First-principles data

gaseous MnOF⁻, sextet, anion of: fluorooxomanganese / ωB97X-D3(BJ) / Mn–O distance 1.706 Å / Mn–F distance 1.916 Å / angle between the Mn–F and Mn–O bonds 180 degrees
gaseous Mn(OAc)2, name: bis(acetato)manganese / ωB97X-D3(BJ) / Mn–O distance (center to ligand) 2.104 Å / smallest ∠(O–Mn–O) 63 degrees / max. bond angle O-Mn-O 137 degrees
gaseous MnO3⁻, singlet, anion of: manganese trioxide / ωB97X-D3(BJ) / Mn–O distance (center to ligand) 1.582 Å / angle between two Mn–O bonds 120 degrees
gaseous MnOCl2, name: dichlorooxomanganese / ωB97X-D3(BJ) / Mn–O distance 1.551 Å / Mn–Cl distance (center to ligand) 2.116 Å / angle between two Mn–Cl bonds 125 degrees / angle between the Mn–Cl and Mn–O bonds 117 degrees